Calculations on an O atom (bonded to 1 In, 1 Ga and 1 Zn; 3.96 Å from the defect) at interstitial H (charge -1; as H on metal; nearest metals Zn at 1.8 Å, Zn at 2.0 Å, Ga at 2.0 Å, Ga at 2.8 Å and Zn at 3.1 Å) in non-crystalline InGaZnO4 formed by cooling at 3 kelvin per picosecond with LAK on r2SCAN geometries (remark: such values missed their lab check; a learned potential made the glass; usually not the lowest form at this charge) yield a nuclear quadrupole coupling constant C_Q of ¹⁷O of 4.16 MHz.